First-principles data

- Nb2TiRuO8 (P2/m, #10): DFT-PBE DOS near E_F (about ±0.4 eV) 0.372 states/eV per atom, spin polarization near the Fermi level -17.83 %, highest spin moment of any atom 0.463 Bohr magnetons
- Fe3SeTe2 (P4mm, #99): DFT (LDA) DOS near E_F (about ±0.4 eV) 0.853 states/eV per atom, spin polarization near the Fermi level -7.34 %, highest spin moment of any atom 2.074 Bohr magnetons
- MoTaS2Se2 (P3m1), on the lattice of MoReS2Se2: DFT-PBEsol DOS near E_F (about ±0.4 eV) 0.345 states/eV per atom
- Ba3SrCo4O12 (Pm), no spin: AM05+U (remark: doubtful) DOS near E_F (about ±0.4 eV) 0.696 states/eV per atom